DFT results

rMS-RPBEl predicts that a (1 0 0)-oriented surface of CrFe<sub>2</sub>Pd<sub>8</sub> (C2/m) (13.2 Å thin film) (remark: not the ground state) has a WF of 4.23 eV. SOGGA predicts that a (10-10)-oriented surface of SnHgS<sub>2</sub> (P-3m1) (12.6 Å thin film) has an electron affinity (EA) of 5.07 eV. PBEsol gives a (1 1 0)-oriented surface of Hf<sub>2</sub>FePtSb<sub>2</sub> (I-42d) (4.4 Å thin film) a surface energy of 1.74 J/m^2. PBEsol predicts that Sr4Pd8Bi3Sb (Fmm2) has an average DOS within approximately ±0.4 eV of the Fermi level of 0.478 states/eV per atom and an energy of mixing ΔE<sub>mix</sub> (reference states: SrPd<sub>2</sub>Bi and SrPd<sub>2</sub>Sb, both in space group Pmmn) of -0.007 meV/atom. MACE-MPA-0 (machine-learned potential) gives Y4HfZrAs5P (Cm) an arithmetic mean of the Voigt and Reuss shear moduli of 60.05 GPa, a Young's modulus (Voigt–Reuss–Hill average) of 147.9 GPa, an ω<sub>max</sub>(Γ) of the simulation cell of 283.6 cm^-1, an energy of mixing ΔE<sub>mix</sub> (reference states: Y<sub>4</sub>Hf<sub>2</sub>As<sub>5</sub>P and Y<sub>4</sub>Zr<sub>2</sub>As<sub>5</sub>P, both in space group Cm) of 0.464 meV/atom, a ν<sub>VRH</sub> of 0.232 and a v<sub>L</sub> (polycrystal) of 5.215 km s⁻¹. PBEsol predicts that an As dopant on a Te site in stannite Cu<sub>2</sub>HgSiTe<sub>4</sub> (I-42m) (1 out of 16) has a ΔE<sub>sub</sub> of 0.43 eV. PBEsol predicts that Ge substituting for Tl in NaPdTl2F6 (I4/mmm) (1 in 6) has a ΔE<sub>sub</sub> of -0.85 eV. HSE06 gives a (1 0 0)-oriented surface of Hf<sub>2</sub>TiCrN<sub>4</sub> (I-4m2) (6.6 Å thin film) (remark: doubtful) a spin polarization near the Fermi level of -33.54 %. r²SCAN predicts that IrPd<sub>3</sub>Ni<sub>4</sub>Si<sub>8</sub> (Cm) has an average DOS within approximately ±0.4 eV of the Fermi level of 0.280 states/eV per atom. r²SCAN predicts that InGaNSb (Pmn21) has a formation enthalpy of 0.00 eV atom⁻¹. HISS gives a (1 1 0)-oriented surface of Rb<sub>2</sub>PdF<sub>3</sub>Cl (Amm2) (7.1 Å thin film) an ionisation energy of 6.89 eV. HSE06 predicts that Rh substituting for Co (site 1 of 2) in Sr2Co2O5 (Cm) (1 in 8) has an average DOS within approximately ±0.4 eV of the Fermi level of 0.002 states/eV per atom, a total spin moment per cell of 16 Bohr magnetons and a maximum spin magnetic moment on a single atom of 3.065 Bohr magnetons. rMS-RPBEl predicts that the (11-20) surface of NaCrSe2 (R3m) (7.4 Å film) (remark: doubtful: it includes the strain energy of another functional's geometry) has a surface energy of 0.56 J/m^2. SG4 gives a (1 1 0)-oriented surface of Sc<sub>5</sub>Pt<sub>4</sub>Ga (P4/mmm) (9.3 Å thin film) (remark: doubtful: it includes the strain energy of another functional's geometry) a surface energy of 1.36 J/m^2. r²SCAN predicts that chalcopyrite ZnGeN<sub>2</sub> has an electron band mass of 0.18 mₑ. LDA gives the (100) surface of Ca4BiTe2I (I4/mmm) (15.8 Å film) an electron affinity (EA) of 3.27 eV.